Computed values

The reaction OH* + OctPO3H2 → C8H18O3P* + H2O (OctPO3H2 = octylphosphonic acid) on amorphous Al2O3 surface bearing 7.2 OH groups per nm² (2.22 nm² slab cell, gas phase at 10 Pa) was studied in transition-state theory on r2SCAN+rVV10 (remark: not checked against measurements; one patch of a glass that a learned potential made; other bonds change too; the path is probably at a poor site; the slab has a lower form; with estimated vibrations), where its Arrhenius desorption energy E_des of the gaseous product, T = 250 °C equals 0.53 eV, its log10 of the prefactor of desorption of the gaseous product in s⁻¹ at 250 °C equals 17.8 and its log10[k_des(product) (s⁻¹)] at 250 °C equals 12.7.
Within transition-state theory on optB88-vdW//r2SCAN+rVV10, the reaction O-H* + Hf(OiPr)4 → O-Hf(OiPr)3* + iPrOH (Hf(OiPr)4 = tetraisopropoxohafnium) on methyl-functionalized amorphous SiO2 (model of SiOCH) with 2.8 Si-CH3/nm² and 1.4 OH/nm² (1.45 nm² slab cell, gas phase at 10 Pa) (remark: not checked against measurements; one patch of a glass that a learned potential made; the slab may have a lower form) is found to have an Arrhenius desorption energy E_des of the gaseous product, T = 250 °C of 0.98 eV and a log10[k_des(product) (s⁻¹)] at 250 °C of 8.2.
The reaction C6H6N* + NH3 → aniline + NH2* at a full inhibitor layer of aniline (bound by aniline → C6H6N* + ½ H2; 2.0 per nm²) on clean W(110) (1.48 nm² slab cell, gas phase at 10 Pa) was studied in transition-state theory on rev-vdW-DF2//r2SCAN+rVV10 (remark: r2SCAN+rVV10 missed its lab check on layers' densities and losses; the reference surface relaxed to a lower form), where its Arrhenius desorption energy E_des of the gaseous product, T = 250 °C equals 1.69 eV and its log10[k_des(product) (s⁻¹)] at 250 °C equals 3.5.
The reaction O-H* + Ru(EtCp)(NC4H4) → O-Ru(EtCp)* + pyrrole (Ru(EtCp)(NC4H4) = (ethylcyclopentadienyl)(pyrrolyl)ruthenium) on hydroxylated m-ZrO2(-111) surface (4.5 bridging OH/nm²) (1.33 nm² slab cell, gas phase at 10 Pa) was studied in transition-state theory on r2SCAN+rVV10 (remark: not checked against measurements), where its Arrhenius desorption energy E_des of the gaseous product, T = 250 °C equals 1.03 eV, its log10 of the prefactor of desorption of the gaseous product in s⁻¹ at 250 °C equals 16.6 and its log10[k_des(product) (s⁻¹)] at 250 °C equals 6.7.
Within transition-state theory on r2SCAN+rVV10, the reaction [C2H5O]* + MoCl5 → Cl* + [C2H5O]MoCl4 at a full inhibitor layer of ethanol (bound by EtOH + OH* → C2H5O* + H2O; 5.6 per nm²), less one molecule per cell, on Cu2O(100) with 5.6 bridging OH/nm² (model of native copper oxide) (1.43 nm² slab cell, gas phase at 10 Pa) (remark: not checked against measurements; in the adsorbed product the ligand only bridges to the surface; other bonds change too; with estimated vibrations) is found to have an Arrhenius desorption energy E_des of the gaseous product, T = 400 °C of 0.90 eV, a log10 of the prefactor of desorption of the gaseous product in s⁻¹ at 400 °C of 19.0 and a log10[k_des(product) (s⁻¹)] at 400 °C of 12.2.
The reaction N-H* + Ru(EtCp)(NC4H4) → N-Ru(EtCp)* + pyrrole (Ru(EtCp)(NC4H4) = (ethylcyclopentadienyl)(pyrrolyl)ruthenium) on a-Si3N4 slab terminated by NH2 (4.3 nm⁻²) and NH (4.3 nm⁻²) (1.16 nm² slab cell, gas phase at 10 Pa) was studied in transition-state theory on r2SCAN+rVV10 (remark: not checked against measurements; its edge-sharing tetrahedra may be unusually reactive; one patch of a glass that a learned potential made; the slab has a lower form), where its Arrhenius desorption energy E_des of the gaseous product, T = 250 °C equals 1.21 eV, its log10 of the prefactor of desorption of the gaseous product in s⁻¹ at 250 °C equals 18.7 and its log10[k_des(product) (s⁻¹)] at 250 °C equals 7.0.
The reaction [C4H11O3P]* + Ru(tmm)(CO)3 → [C4H11O3P]Ru(tmm)(CO)2* + CO (Ru(tmm)(CO)3 = tricarbonyl(trimethylenemethane)ruthenium) at a full inhibitor layer of butylphosphonic acid (bound by BuPO3H2 + OH* → PC4H10O3* + H2O; 3.4 per nm²) on amorphous TiO2 with 4.1 OH per nm² (1.46 nm² cell, gas at 10 Pa) was studied in transition-state theory on ωB97M-V//r2SCAN+rVV10 (remark: not checked against measurements; one patch of a glass that a learned potential made; the separated products may be too high; with estimated vibrations), where its Arrhenius desorption energy E_des of the gaseous product, T = 250 °C equals 0.21 eV and its log10[k_des(product) (s⁻¹)] at 250 °C equals 12.3.
The reaction C5H7O2* + H2O → Hacac + OH* at a full inhibitor layer of acetylacetone (enol) (bound by Hacac → C5H7O2* + ½ H2; 3.3 per nm²) on clean Mo(110) (1.54 nm² slab cell, gas phase at 10 Pa) was studied in transition-state theory on optB88-vdW//r2SCAN+rVV10 (remark: r2SCAN+rVV10 missed its lab check on layers' densities and losses; the reference surface relaxed to a lower form; with estimated vibrations), where its Arrhenius desorption energy E_des of the gaseous product, T = 250 °C equals 1.36 eV and its log10[k_des(product) (s⁻¹)] at 250 °C equals 7.6.
Within transition-state theory on HSE06-D3(BJ)//r2SCAN+rVV10, the reaction O-H* + MoF6 → O-MoF5* + HF (with that O pulled off the surface) on amorphous HfO2 with 6.7 OH per nm² (1.19 nm² cell, gas at 10 Pa) (remark: not checked against measurements; one patch of a glass that a learned potential made; other bonds change too; with estimated vibrations) is found to have an Arrhenius desorption energy E_des of the gaseous product, T = 250 °C of 0.65 eV and a log10[k_des(product) (s⁻¹)] at 250 °C of 10.8.
Within transition-state theory on r2SCAN+rVV10, the reaction O-H* + Mo(NtBu)2(NMe2)2 → O-Mo(NtBu)2(NMe2)* + HNMe2 (Mo(NtBu)2(NMe2)2 = bis(tert-butylimido)bis(dimethylamido)molybdenum) on amorphous MoO3 with an OH density of 4.1 nm⁻², as a model of native Mo oxide (1.46 nm² slab cell, gas phase at 10 Pa) (remark: not checked against measurements; an upper limit; one patch of a glass that a learned potential made) is found to have an Arrhenius desorption energy E_des of the gaseous product, T = 250 °C of 0.67 eV, a log10 of the prefactor of desorption of the gaseous product in s⁻¹ at 250 °C of 17.3 and a log10[k_des(product) (s⁻¹)] at 250 °C of 10.9.
Within transition-state theory on optB88-vdW//r2SCAN+rVV10, the reaction O-H* + Ru(EtCp)(NC4H4) → O-Ru(EtCp)* + pyrrole (Ru(EtCp)(NC4H4) = (ethylcyclopentadienyl)(pyrrolyl)ruthenium) on amorphous Ta2O5 surface bearing 4.7 OH groups per nm² (1.27 nm² slab cell, gas phase at 10 Pa) (remark: not checked against measurements; one patch of a glass that a learned potential made; the slab has a lower form) is found to have an Arrhenius desorption energy E_des of the gaseous product, T = 250 °C of 0.99 eV and a log10[k_des(product) (s⁻¹)] at 250 °C of 7.8.
Within transition-state theory on optB88-vdW//r2SCAN+rVV10, the reaction Mo(CO)6 → Mo(CO)5* + CO on TiN(111), with a full layer of O in the places of the next N, and H on one O in three (0.93 nm² cell, gas at 10 Pa) (remark: not checked against measurements) is found to have an Arrhenius desorption energy E_des of the gaseous product, T = 250 °C of 0.29 eV and a log10[k_des(product) (s⁻¹)] at 250 °C of 11.8.
The reaction N-H* + SiMe2(NMe2)2 → N-SiMe2(NMe2)* + HNMe2 (SiMe2(NMe2)2 = bis(dimethylamino)dimethylsilane) on NH2/NH3-terminated AlN(0001), with NH2 on 3/4 and NH3 on 1/4 of the topmost Al atoms (1.00 nm² slab cell, gas phase at 10 Pa) was studied in transition-state theory on ωB97M-V//r2SCAN+rVV10 (remark: not checked against measurements; includes a surface proton's move; the polar slab has an unscreened field), where its Arrhenius desorption energy E_des of the gaseous product, T = 250 °C equals 0.42 eV and its log10[k_des(product) (s⁻¹)] at 250 °C equals 11.8.